Simulation summary

At the r2SCAN+U level, monoclinic InGaTiF₆ (C2, No. 5) shows an in-plane m_e* of 12 m₀, an electron DOS mass m_de of 12 m₀, a CB effective density of states at 300 K of 1.1e+21 cm^-3, an energy offset of the second conduction band from the first of 0.00 eV, a m_h of 1.7 m₀ and an effective hole mass in the layer plane of 1.6 m₀. At the r2SCAN+rVV10 level, orthorhombic C₂H₆MgO₆ (Pbca, No. 61) shows an in-plane m_e* of 5.4 m₀, an electron DOS mass m_de of 5.1 m₀, a CB effective density of states at 300 K of 2.9e+20 cm^-3, an energy offset of the second conduction band from the first of 0.00 eV, a m_h of 5.6 m₀ and an effective hole mass in the layer plane of 4.0 m₀.